{"compound": "α-trisilicon tetranitride", "system": "Ti interstitial defect", "method": "DFT (r2SCAN)", "remark": "the spin is unsure; a lower state may be missing; this charge state isn't settled", "local moment on the Ti atom (charge +3, in its PAW sphere) [μB]": 0.95, "local moment on the Ti atom (charge +2, in its PAW sphere) [μB]": 1.66, "local moment on the Ti atom (charge +1, in its PAW sphere) [μB]": 2.15, "local moment on the Ti atom (charge -3, in its PAW sphere) [μB]": 0.86}